DFT results

amorphous SiO2 with 1.4 free OH per nm², etch step (*O)3SiF + HF(g) + NH3(g) → (*O)2SiF2 + *OH + NH3(g) (HF breaking the Si-O back bond, with NH3 as the proton's relay), at the Si that starts bonded to F at 1.58, O at 1.62, O at 1.64 and O at 1.66 Å, whose 1.66 Å bond breaks, 1.45 nm² cell by r2SCAN+rVV10 (remark: one patch of a glass that a learned potential made; one site of one small amorphous model; the surface is metastable, as it has a lower form) -> zero-point contribution to the pre-reaction co-adsorption energy of the two molecules 0.16 eV
fluorinated rutile GeO2(110), with 5.6 terminal F and 5.6 bridging F per nm², etch step *GeF2 + *O + HF(g) + H2O(g) → *GeF2-F + *O-H + H2O(g) (HF splitting its H-F bond over GeF2 and O, with H2O as the proton's relay), at a site with one Ge that starts bonded to O at 1.84, O at 1.84, O at 1.86, O at 1.86, F at 1.92 and F at 1.92 Å, 1.07 nm² cell by r2SCAN+rVV10 (remark: sensitive to the slab's thickness) -> zero-point contribution to the pre-reaction co-adsorption energy of the two molecules 0.16 eV